AlGa2InIrCa(001) surface (Pmma, #51) (film thickness 21.3 Å) was studied in DFT (PBEsol), where its surface energy equals 1.1 J/m². Within SCAN+rVV10, MnZrGe(010) surface (Pnma, #62) (film thickness 5.6 Å) (remark: doubtful: it includes the strain energy of another functional's geometry) is found to have a surface energy of 2.2 J/m². AgKF5(100) surface (C2/m, #12) (film thickness 8.5 Å) was studied in DFT (PBEsol), where its surface energy equals 0.1 J/m². half-Heusler IrTiAs(110) surface (film thickness 8.3 Å) was studied in DFT (PBEsol), where its surface energy equals 2.0 J/m². Within SevenNet-l3i5 (machine-learned potential), InPdTi(10-10) surface (P-62m, #189) (film thickness 17.6 Å) is found to have a surface energy of 1.1 J/m². Within DFT (r2SCAN), NpOSe(100) surface (P4/nmm, #129) (film thickness 9.5 Å) (remark: doubtful: it includes the strain energy of another functional's geometry) is found to have a surface energy of 0.8 J/m². Within MACE-MPA-0 (machine-learned potential), HfY2O5(001) surface (Cmcm, #63) (film thickness 16.1 Å) is found to have a surface energy of 1.3 J/m². Within rVV10, NiPuC2(010) surface (Amm2, #38) (film thickness 4.5 Å) (remark: doubtful: it includes the strain energy of another functional's geometry) is found to have a surface energy of 2.1 J/m². Within DFT (LDA), Pd3Np(0001) surface (P6_3/mmc, #194) (film thickness 21.3 Å) (remark: doubtful: it includes the strain energy of another functional's geometry) is found to have a surface energy of 1.7 J/m². Within r2SCAN+SOC, In3TiZr4(100) surface (I4/mmm, #139) (film thickness 10.8 Å) (remark: doubtful: it includes the strain energy of another functional's geometry) is found to have a surface energy of 1.5 J/m². Cr2La3N6(101) surface (I4/mmm, #139) (film thickness 11.2 Å) was studied in DFT (r2SCAN) (remark: doubtful), where its surface energy equals 1.1 J/m². In6N3PAs2(10-10) surface (P31m, #157) (film thickness 11.5 Å) was studied in DFT (LDA) (remark: doubtful: it includes the strain energy of another functional's geometry), where its surface energy equals 0.3 J/m². SnIn2Ag2(101) surface (P4/mbm, #127) (film thickness 9.1 Å) was studied in DFT (r2SCAN), where its surface energy equals 0.4 J/m². Within PET-OMAD-S (machine-learned potential), InAuAg2(11-20) surface (P3m1, #156) (film thickness 9.0 Å) is found to have a surface energy of 0.7 J/m². Within DFT (LDA), Sn2Pb3Se2Te3(110) surface (C2/m, #12) (film thickness 8.3 Å) (remark: doubtful: it includes the strain energy of another functional's geometry) is found to have a surface energy of 0.5 J/m². Ir5Ti4Sc(110) surface (P4/mmm, #123) (film thickness 6.2 Å) was studied in DFT (r2SCAN), where its surface energy equals 2.2 J/m². Within DFT (PBEsol), Ag4Au(101) surface (I4/mmm, #139) (film thickness 8.5 Å) is found to have a surface energy of 1.2 J/m². Zn2YGe2(001) surface (Cmcm, #63) (film thickness 6.0 Å) was studied in HISS (remark: doubtful: it includes the strain energy of another functional's geometry), where its surface energy equals 1.2 J/m². The (100) surface of AgTlI2 (I4/mcm) (12.3 Å film) was studied in DFT (PBEsol), where its surface energy equals 0.1 J/m². UNa2S3(010) surface (C2/m, #12) (film thickness 5.9 Å) was studied in MACE-MPA-0 (machine-learned potential), where its surface energy equals 1.0 J/m². Within PET-OMat-S (machine-learned potential), NiV(110) surface (P4/mmm, #123) (film thickness 5.3 Å) is found to have a surface energy of 2.7 J/m². The (11-20) surface of SrMgAg2In2 (P-3m1) (9.4 Å film) was studied in DFT (PBEsol), where its surface energy equals 0.8 J/m². Within MS1, LiO3(100) surface (Imm2, #44) (film thickness 6.8 Å) (remark: doubtful: it includes the strain energy of another functional's geometry) is found to have a surface energy of 0.3 J/m². Within r2SCAN+SOC, Mo3V(010) surface (Immm, #71) (film thickness 4.4 Å) is found to have a surface energy of 3.0 J/m². Within PET-OMAD-S (machine-learned potential), InNb4C2Se(11-20) surface (P-6m2, #187) (film thickness 6.5 Å) is found to have a surface energy of 2.1 J/m². Within hybrid DFT (HSE06), the (100) surface of CaIrGa3 (I4mm) (8.4 Å film) (remark: doubtful: it includes the strain energy of another functional's geometry) is found to have a surface energy of 0.9 J/m². Within DFT (r2SCAN), Mo4W4Ta(100) surface (I4/mmm, #139) (film thickness 14.2 Å) is found to have a surface energy of 3.9 J/m². Within PET-MAD-S 1.6 (machine-learned potential), InPt2Y(100) surface (P2_1/m, #11) (film thickness 10.5 Å) is found to have a surface energy of 0.9 J/m². Within optB88-vdW, IrCa6Sr2(111) surface (Fm-3m, #225) (film thickness 6.5 Å) (remark: doubtful: it includes the strain energy of another functional's geometry) is found to have a surface energy of 0.5 J/m². The (010) surface of LiAg3Ru2O6 (C2/m) (4.4 Å film) was studied in PBEsol+SOC (remark: doubtful: it includes the strain energy of another functional's geometry), where its surface energy equals 1.4 J/m². Within DFT (PBEsol), chalcopyrite BeGeAs2(110) surface (film thickness 11.4 Å) is found to have a surface energy of 0.9 J/m². Within EAM (force field), AuPt2Fe(110) surface (P4/mmm, #123) (film thickness 5.9 Å) is found to have a surface energy of 2.0 J/m².